First-principles data

Calculations on the (100) surface of U2V2O11 [P21/c] with DFT-r2SCAN yield an ionization energy of 8.6 eV.

With r2SCAN+rVV10, we obtain for a LiPF6·3H2O(10-10) slab [P63mc] an ionization energy of 8.8 eV.